First-principles data

| compound | space group | case | functional | remark | result |
|---|---|---|---|---|---|
| cassiterite (SnO2) | - | nearest-neighbor Al_{Sn}–Al_{Sn} pair, ground-state configuration in each charge state | HSE | the pair may not be bound; not checked against measurements | ΔE^f (q = -2, EF = Ev, hydrostatic, ΔV/V0 = -1.5%) -278 meV; ΔE^f (q = -2, EF = Ev, hydrostatic, ΔV/V0 = +1.5%) 253 meV; formation enthalpy change of the defect in charge state -2 with -2% equibiaxial strain in the (001) plane, Fermi energy at the valence-band edge -339 meV; formation enthalpy change of the defect in charge state -2 with +2% equibiaxial strain in the (001) plane, Fermi energy at the valence-band edge 207 meV; formation enthalpy change of the defect in charge state -2 with uniaxial loading along [100] to -1% strain, preferred orientation, Fermi energy at the valence-band edge -24 meV; formation enthalpy change of the defect in charge state -2 with uniaxial loading along [100] to +1% strain, preferred orientation, Fermi energy at the valence-band edge 34 meV |
| wurtzite GaN | - | nearest-neighbor S_{N}–Zn_{Ga} pair, ground-state configuration in each charge state | HSE | not checked against measurements | ΔEf (q = 0) at a hydrostatic volume change ΔV/V0 = -1.5% 250 meV; ΔEf (q = 0) at a hydrostatic volume change ΔV/V0 = +1.5% -244 meV; formation energy at -2% (001) biaxial strain relative to the unstrained crystal, q = 0 484 meV; formation energy at +2% (001) biaxial strain relative to the unstrained crystal, q = 0 -477 meV; formation enthalpy change of the defect in charge state 0 with uniaxial loading along [100] to -1% strain, preferred orientation 78 meV; formation enthalpy change of the defect in charge state 0 with uniaxial loading along [100] to +1% strain, preferred orientation -88 meV |
| β-Ga2O3 | C2/m, monoclinic | nearest-neighbor Hf_{Ga}–V_{Ga} pair, ground-state configuration in each charge state | HSE | the supercell may bias an open shell's anisotropy; not checked against measurements | ΔEf (q = 0) at a hydrostatic volume change ΔV/V0 = -1.5% 69 meV; ΔEf (q = 0) at a hydrostatic volume change ΔV/V0 = +1.5% -79 meV; formation energy at -2% (001) biaxial strain relative to the unstrained crystal, q = 0 34 meV; formation energy at +2% (001) biaxial strain relative to the unstrained crystal, q = 0 -27 meV; strain-induced shift in formation energy for charge state q = 0, uniaxial stress along [100], ε = -1% 28 meV; strain-induced shift in formation energy for charge state q = 0, uniaxial stress along [100], ε = +1% -19 meV |
| 4H-SiC | P63mc, hexagonal | nearest-neighbor Ge_{Si}–V_{C} pair, ground-state configuration in each charge state | HSE | not checked against measurements | ΔE^f (q = +2, EF = Ev, hydrostatic, ΔV/V0 = -1.5%) 36 meV; ΔE^f (q = +2, EF = Ev, hydrostatic, ΔV/V0 = +1.5%) -45 meV; formation enthalpy change of the defect in charge state +2 with -2% equibiaxial strain in the (001) plane, Fermi energy at the valence-band edge 135 meV; formation enthalpy change of the defect in charge state +2 with +2% equibiaxial strain in the (001) plane, Fermi energy at the valence-band edge 89 meV; formation enthalpy change of the defect in charge state +2 with uniaxial loading along [100] to -1% strain, preferred orientation, Fermi energy at the valence-band edge 123 meV; formation enthalpy change of the defect in charge state +2 with uniaxial loading along [100] to +1% strain, preferred orientation, Fermi energy at the valence-band edge 34 meV |
| α-Fe | - | Ni_{Fe} | RPBE | this method missed its lab check | change in defect formation energy at -1.5% volumetric strain under hydrostatic deformation 58 meV; change in defect formation energy at +1.5% volumetric strain under hydrostatic deformation -60 meV; change in defect formation energy at -2% biaxial strain in the (110) plane 89 meV; change in defect formation energy at +2% biaxial strain in the (110) plane -87 meV; formation energy change ΔE_form (uniaxial stress ∥ [100], -1% strain) 11 meV; formation energy change ΔE_form (uniaxial stress ∥ [100], +1% strain) -12 meV |
| monoclinic HfO2 | P21/c, monoclinic | nearest-neighbor C_{O}–Y_{Hf} pair, ground-state configuration in each charge state | HSE | the supercell may bias an open shell's anisotropy; not checked against measurements | ΔE^f (q = +2, EF = Ev, hydrostatic, ΔV/V0 = -1.5%) 70 meV; ΔE^f (q = +2, EF = Ev, hydrostatic, ΔV/V0 = +1.5%) -108 meV; formation enthalpy change of the defect in charge state +2 with -2% equibiaxial strain in the (001) plane, Fermi energy at the valence-band edge 234 meV; formation enthalpy change of the defect in charge state +2 with +2% equibiaxial strain in the (001) plane, Fermi energy at the valence-band edge -404 meV; ΔE^f (q = +2, EF = Ev, σ ∥ [100], ε = -1%) 20 meV; ΔE^f (q = +2, EF = Ev, σ ∥ [100], ε = +1%) -33 meV |
| alpha-Al2O3 | - | nearest-neighbor N_{O}–Zn_{Al} pair, ground-state configuration in each charge state | HSE | the supercell may bias an open shell's anisotropy; not checked against measurements | ΔE^f (q = -1, EF = Ev, hydrostatic, ΔV/V0 = -1.5%) 191 meV; ΔE^f (q = -1, EF = Ev, hydrostatic, ΔV/V0 = +1.5%) -188 meV; formation enthalpy change of the defect in charge state -1 with -2% equibiaxial strain in the (001) plane, Fermi energy at the valence-band edge 378 meV; formation enthalpy change of the defect in charge state -1 with +2% equibiaxial strain in the (001) plane, Fermi energy at the valence-band edge -603 meV; formation enthalpy change of the defect in charge state -1 with uniaxial loading along [100] to -1% strain, preferred orientation, Fermi energy at the valence-band edge 63 meV; formation enthalpy change of the defect in charge state -1 with uniaxial loading along [100] to +1% strain, preferred orientation, Fermi energy at the valence-band edge -110 meV |
| beta-Si3N4 | P63/m | Ti on Si's site next to interstitial H, in its lowest form at each charge | HSE | not checked against measurements | ΔE^f (q = -1, EF = Ev, hydrostatic, ΔV/V0 = -1.5%) 232 meV; ΔE^f (q = -1, EF = Ev, hydrostatic, ΔV/V0 = +1.5%) -229 meV; formation enthalpy change of the defect in charge state -1 with -2% equibiaxial strain in the (001) plane, Fermi energy at the valence-band edge 330 meV; formation enthalpy change of the defect in charge state -1 with +2% equibiaxial strain in the (001) plane, Fermi energy at the valence-band edge -331 meV; formation enthalpy change of the defect in charge state -1 with uniaxial loading along [100] to -1% strain, preferred orientation, Fermi energy at the valence-band edge 8 meV; formation enthalpy change of the defect in charge state -1 with uniaxial loading along [100] to +1% strain, preferred orientation, Fermi energy at the valence-band edge -103 meV |
| tetragonal GeO2 | - | Pd_{Ge}, ground-state configuration in each charge state | HSE | not checked against measurements | ΔEf (q = 0) at a hydrostatic volume change ΔV/V0 = -1.5% 80 meV; ΔEf (q = 0) at a hydrostatic volume change ΔV/V0 = +1.5% -75 meV; formation energy at -2% (001) biaxial strain relative to the unstrained crystal, q = 0 83 meV; formation energy at +2% (001) biaxial strain relative to the unstrained crystal, q = 0 -30 meV; strain-induced shift in formation energy for charge state q = 0, uniaxial stress along [100], ε = -1% 6 meV; strain-induced shift in formation energy for charge state q = 0, uniaxial stress along [100], ε = +1% -9 meV |
| alpha-quartz SiO2 | - | nearest-neighbor Mg_{Si}–S_{O} pair, ground-state configuration in each charge state | HSE | the supercell may bias an open shell's anisotropy; not checked against measurements | ΔE^f (q = -1, EF = Ev, hydrostatic, ΔV/V0 = -1.5%) 82 meV; ΔE^f (q = -1, EF = Ev, hydrostatic, ΔV/V0 = +1.5%) -81 meV; formation enthalpy change of the defect in charge state -1 with -2% equibiaxial strain in the (001) plane, Fermi energy at the valence-band edge 260 meV; formation enthalpy change of the defect in charge state -1 with +2% equibiaxial strain in the (001) plane, Fermi energy at the valence-band edge -248 meV; formation enthalpy change of the defect in charge state -1 with uniaxial loading along [100] to -1% strain, preferred orientation, Fermi energy at the valence-band edge -2 meV; formation enthalpy change of the defect in charge state -1 with uniaxial loading along [100] to +1% strain, preferred orientation, Fermi energy at the valence-band edge -111 meV |
| C | Fd-3m | Al on C's site next to interstitial C, in its lowest form at each charge | HSE | - | ΔE^f (q = -2, EF = Ev, hydrostatic, ΔV/V0 = -1.5%) 912 meV; ΔE^f (q = -2, EF = Ev, hydrostatic, ΔV/V0 = +1.5%) -893 meV; formation energy shift for q = -2 at EF = EV under -2% in-plane biaxial strain on (001), energetically preferred orientation 947 meV; formation energy shift for q = -2 at EF = EV under +2% in-plane biaxial strain on (001), energetically preferred orientation -3031 meV; formation enthalpy change of the defect in charge state -2 with uniaxial loading along [110] to -1% strain, preferred orientation, Fermi energy at the valence-band edge 146 meV; formation enthalpy change of the defect in charge state -2 with uniaxial loading along [110] to +1% strain, preferred orientation, Fermi energy at the valence-band edge -836 meV |
| diamond-cubic Ge | - | nearest-neighbor N_{Ge}–V_{Ge} pair, ground-state configuration in each charge state | HSE | - | ΔE^f (q = -2, EF = Ev, hydrostatic, ΔV/V0 = -1.5%) -249 meV; ΔE^f (q = -2, EF = Ev, hydrostatic, ΔV/V0 = +1.5%) 222 meV; formation energy shift for q = -2 at EF = EV under -2% in-plane biaxial strain on (001), energetically preferred orientation -797 meV; formation energy shift for q = -2 at EF = EV under +2% in-plane biaxial strain on (001), energetically preferred orientation -87 meV; formation enthalpy change of the defect in charge state -2 with uniaxial loading along [110] to -1% strain, preferred orientation, Fermi energy at the valence-band edge -358 meV; formation enthalpy change of the defect in charge state -2 with uniaxial loading along [110] to +1% strain, preferred orientation, Fermi energy at the valence-band edge -61 meV |
| cubic InP | F-43m, cubic | Sc_{In}, ground-state configuration in each charge state | HSE | - | ΔEf (q = 0) at a hydrostatic volume change ΔV/V0 = -1.5% 8 meV; ΔEf (q = 0) at a hydrostatic volume change ΔV/V0 = +1.5% -8 meV; formation energy at -2% (001) biaxial strain relative to the unstrained crystal, q = 0 -2 meV; formation energy at +2% (001) biaxial strain relative to the unstrained crystal, q = 0 -20 meV; strain-induced shift in formation energy for charge state q = 0, uniaxial stress along [110], ε = -1% 1 meV; strain-induced shift in formation energy for charge state q = 0, uniaxial stress along [110], ε = +1% -4 meV |
| cubic Y2O3 | Ia-3, cubic | nearest-neighbor N_{O}–Si_{Y} pair, ground-state configuration in each charge state | HSE | not checked against measurements | ΔEf (q = 0) at a hydrostatic volume change ΔV/V0 = -1.5% -180 meV; ΔEf (q = 0) at a hydrostatic volume change ΔV/V0 = +1.5% 166 meV; ΔEf at -2% biaxial strain in the (001) plane, lowest-energy defect orientation, q = 0 -319 meV; ΔEf at +2% biaxial strain in the (001) plane, lowest-energy defect orientation, q = 0 117 meV; formation enthalpy change of the defect in charge state 0 with uniaxial loading along [110] to -1% strain, preferred orientation -66 meV; formation enthalpy change of the defect in charge state 0 with uniaxial loading along [110] to +1% strain, preferred orientation 7 meV |
| cuprite Cu2O | - | nearest-neighbor N_{O}–Zn_{Cu} pair, ground-state configuration in each charge state | HSE | not checked against measurements | ΔEf (q = 0) at a hydrostatic volume change ΔV/V0 = -1.5% 12 meV; ΔEf (q = 0) at a hydrostatic volume change ΔV/V0 = +1.5% -11 meV; ΔEf at -2% biaxial strain in the (001) plane, lowest-energy defect orientation, q = 0 5 meV; ΔEf at +2% biaxial strain in the (001) plane, lowest-energy defect orientation, q = 0 -4 meV; formation enthalpy change of the defect in charge state 0 with uniaxial loading along [110] to -1% strain, preferred orientation -1 meV; formation enthalpy change of the defect in charge state 0 with uniaxial loading along [110] to +1% strain, preferred orientation -2 meV |
| cubic In2O3 | - | nearest-neighbor Mo_{In}–Zn_{In} pair, ground-state configuration in each charge state | HSE | not checked against measurements | ΔE^f (q = +2, EF = Ev, hydrostatic, ΔV/V0 = -1.5%) -70 meV; ΔE^f (q = +2, EF = Ev, hydrostatic, ΔV/V0 = +1.5%) 55 meV; formation energy shift for q = +2 at EF = EV under -2% in-plane biaxial strain on (001), energetically preferred orientation -93 meV; formation energy shift for q = +2 at EF = EV under +2% in-plane biaxial strain on (001), energetically preferred orientation 44 meV; formation enthalpy change of the defect in charge state +2 with uniaxial loading along [110] to -1% strain, preferred orientation, Fermi energy at the valence-band edge -26 meV; formation enthalpy change of the defect in charge state +2 with uniaxial loading along [110] to +1% strain, preferred orientation, Fermi energy at the valence-band edge -17 meV |
| bixbyite Sc2O3 | - | nearest-neighbor N_{O}–N_{O} pair, ground-state configuration in each charge state | HSE | the supercell may bias an open shell's anisotropy; not checked against measurements | ΔE^f (q = +2, EF = Ev, hydrostatic, ΔV/V0 = -1.5%) 112 meV; ΔE^f (q = +2, EF = Ev, hydrostatic, ΔV/V0 = +1.5%) -113 meV; formation energy shift for q = +2 at EF = EV under -2% in-plane biaxial strain on (001), energetically preferred orientation 67 meV; formation energy shift for q = +2 at EF = EV under +2% in-plane biaxial strain on (001), energetically preferred orientation -123 meV; formation enthalpy change of the defect in charge state +2 with uniaxial loading along [110] to -1% strain, preferred orientation, Fermi energy at the valence-band edge -24 meV; formation enthalpy change of the defect in charge state +2 with uniaxial loading along [110] to +1% strain, preferred orientation, Fermi energy at the valence-band edge -24 meV |
| diamond cubic Si | - | nearest-neighbor Al_{Si}–Sb_{Si} pair, ground-state configuration in each charge state | HSE | - | ΔEf (q = 0) at a hydrostatic volume change ΔV/V0 = -1.5% 151 meV; ΔEf (q = 0) at a hydrostatic volume change ΔV/V0 = +1.5% -147 meV; ΔEf at -2% biaxial strain in the (001) plane, lowest-energy defect orientation, q = 0 248 meV; ΔEf at +2% biaxial strain in the (001) plane, lowest-energy defect orientation, q = 0 -251 meV; formation enthalpy change of the defect in charge state 0 with uniaxial loading along [110] to -1% strain, preferred orientation 54 meV; formation enthalpy change of the defect in charge state 0 with uniaxial loading along [110] to +1% strain, preferred orientation -62 meV |
| rhombohedral perovskite LaAlO3 | - | Cr_{Al}, ground-state configuration in each charge state | HSE | rough, as the host's stress is far from linear; the supercell may bias an open shell's anisotropy; not checked against measurements | ΔE^f (q = +2, EF = Ev, hydrostatic, ΔV/V0 = -1.5%) 26 meV; ΔE^f (q = +2, EF = Ev, hydrostatic, ΔV/V0 = +1.5%) -28 meV; formation enthalpy change of the defect in charge state +2 with +2% equibiaxial strain in the (001) plane, Fermi energy at the valence-band edge 111 meV; formation enthalpy change of the defect in charge state +2 with uniaxial loading along [100] to -1% strain, preferred orientation, Fermi energy at the valence-band edge 144 meV; formation enthalpy change of the defect in charge state +2 with uniaxial loading along [100] to +1% strain, preferred orientation, Fermi energy at the valence-band edge 42 meV |